Calculated properties

Crystal  Space group  Case  expt.  Method  Remark  VBM depth below vacuum [eV]
silicon(IV) oxide (SiO₂)  #9  (010)-oriented surface, thickness t = 8.8 Å  SiO2 (amorphous): ionisation energy 9.4 eV  HSE06@PBE  -  7.95
In2SeS  R3m  sheet, 1 layer  -  RPBE+D3  doubtful  6.08
ordered CdS₀.₇₅Se₀.₂₅(010)  #8  thickness t = 8.5 Å  -  PBE0@PBE  -  7.05
MgCd2Se3  P63mc  (10-10) surface, 11.3 Å film  -  revPBE  -  5.78
rock-salt lead monotelluride(001)  -  thickness t = 9.7 Å  PbTe (Fm-3m): ionisation energy 4.9 eV (photoemission threshold)  DFT (LDA)  -  4.75
thortveitite-type indium pyrosilicate(110)  -  thickness t = 10.4 Å  -  DFT-PBEsol  -  7.32
potassium iodide (KI)  -  (001)-oriented slab, ca. 10 Å thick, outermost potassium exchanged for cesium  -  PBE+D3  -  4.19
aluminium monoxycarbide (Al₂CO)  #187  (112̄0)-oriented surface, thickness t = 3.5 Å  -  HSEsol  -  6.12
ordered In₀.₂Ga₀.₈As₀.₆Sb₀.₄(010)  #8  thickness t = 4.2 Å  -  DFT (LDA)  -  5.11
AlCl3  C2/m  sheet, 1 layer  -  PBE+D3(BJ)  -  7.91
TaNbO₅(010)  #11  thickness t = 7.7 Å  -  DFT-PBEsol  -  6.52
ordered AlSe₀.₅S₀.₅  #156  free-standing 2D crystal, 2-layer  -  r2SCAN+D3(BJ)  -  6.09
wurtzite Si₀.₅Ge₀.₅(112̄0)  -  7.8 Å layer with hydrogen surface passivation  -  DFT (LDA)  -  4.90
ordered Ga₀.₇₅Al₀.₂₅As₀.₅P₀.₅(010)  #8  thickness t = 3.9 Å  -  HSE06@PBE  -  5.95
CdZn2Se3  Imm2  (010) surface, 12.5 Å film  -  PBE0@PBE  -  6.75
CdAs(001)  #61  thickness t = 8.2 Å  -  DFT-PBE  -  4.54
ScSbS₃  -  free-standing 2D crystal  -  DFT-PBEsol  doubtful  6.57
ordered Mg₀.₈Zn₀.₂S(100)  #12  thickness t = 21.2 Å  -  DFT-PBE  -  5.01
Mg3ZnO4  R-3m  (11-20) surface, 7.6 Å film  -  DFT-PBE  -  4.67
ordered ZnS₀.₅Se₀.₅(101̄0)  #186  thickness t = 6.8 Å  -  PBE+D3  -  5.71
Ge2CO2  I-4m2  sheet, 2 layers  -  PBE+D3(BJ)  -  7.53
beta-Si3N4  P63/m  (0001) surface, 7.3 Å film  -  DFT-PBEsol  -  5.82
LiBiBr₄  #12  free-standing 2D crystal, 2-layer  -  DFT-r2SCAN  -  7.24
ordered Sc₀.₅In₀.₅N  -  (112̄0)-oriented slab, ca. 7 Å thick, outermost scandium exchanged for aluminum  -  DFT-PBE  -  5.51
CdSe  -  (110) film, about 9 Å thick  -  DFT-PBE  -  5.72
ordered Si₁.₅Ge₀.₅C(110)  #20  thickness t = 13.6 Å  -  HSE03  -  4.97
Ge₂Si(100)  #12  18.0 Å layer with hydrogen surface passivation  -  HSE06@PBE  -  4.68
KCaCO3F  P-6m2  (11-20) surface, 12.9 Å film  -  HSE06@PBE  -  7.11
WZ indium monoarsenide(112̄0)  -  thickness t = 10.7 Å  InAs (F-43m): ionisation energy 5.3 eV (photoemission threshold)  PBEsol+D3(BJ)  -  5.03
beta-carborundum(110)  -  6.2 Å layer with hydrogen surface passivation  -  DFT-PBE  -  5.17
w-boron nitride(101̄0)  -  thickness t = 8.9 Å  -  HSE06@PBE  -  7.19
cubic mercury(II) telluride(110)  #216  thickness t = 6.9 Å  HgTe (F-43m): ionisation energy 5.5 eV (photoelectric threshold)  DFT-HSE06  -  5.33